{"formula": "HfO₂", "sg": "Pca2₁, orthorhombic", "case": "hafnium-site titanium complexed with oxygen-site fluorine, charge -1, spin 1, on the O site with 3 Hf at a mean 2.10 Å, about C1 symmetry, nucleus: O with 3 Hf at 2.10 to 2.16 Å and 1 Ti at 2.19 Å, 2.19 Å from the atom with the most spin", "xc": "DD-PBE0 on HSE06 geometries", "remark": "the electron may be partly the host's own; the sign means little, as η is near 1", "¹⁷O C_Q [MHz]": -1.12}
{"formula": "ordered Hf₀.₅Zr₀.₅O₂", "sg": "Pc, monoclinic", "case": "oxygen-site fluorine complexed with oxygen-site carbon, polar orthorhombic phase, Hf and Zr in alternate (001) planes, charge 0, spin 1/2, on the O site with 1 Hf and 2 Zr at a mean 2.11 Å and the O site with 2 Hf and 2 Zr at a mean 2.19 Å, about C1 symmetry, nucleus: O with 2 Hf at 2.07 to 2.12 Å and 1 Zr at 2.14 Å, 4.3 Å from the atom with the most spin", "xc": "r2SCAN on HSE06 geometries", "remark": "this charge is never the stable one", "¹⁷O C_Q [MHz]": 1.65, "spin density integrated over the atom's Voronoi cell [electrons]": 0.020}
{"formula": "sapphire (Al₂O₃)", "case": "aluminum-site germanium complexed with aluminum-site germanium, charge +1, spin 1/2, about C3 symmetry, nucleus: O with 4 Al at 1.85 to 1.97 Å, 4.19 Å from the atom with the most spin, mean of 3 alike", "xc": "r2SCAN on HSE06 geometries", "remark": "this charge is never the stable one", "¹⁷O C_Q [MHz]": 2.12, "spin density integrated over the atom's Voronoi cell [electrons]": 0.004}
{"formula": "m-ZrO₂", "case": "oxygen-site nitrogen complexed with zirconium-site gallium, charge +3, spin 1/2, on the O site with 3 Zr at a mean 2.09 Å, about C1 symmetry, nucleus: O with 1 N at 1.29 Å and 2 Zr at 2.18 to 2.43 Å, 1.29 Å from the atom with the most spin", "xc": "r2SCAN on HSE06 geometries", "¹⁷O C_Q [MHz]": -11.5, "spin density integrated over the atom's Voronoi cell [electrons]": 0.238}
{"formula": "MgO", "sg": "Fm3̄m, cubic", "case": "missing magnesium atom complexed with magnesium-site scandium, charge 0, spin 1/2, about Cs symmetry, nucleus: O with 5 Mg at 2.14 to 2.22 Å, with the most spin", "xc": "r2SCAN on HSE06 geometries", "remark": "HSE06, which gave the structure, may spread the hole too far", "¹⁷O C_Q [MHz]": -10.9, "spin density integrated over the atom's Voronoi cell [electrons]": 0.597}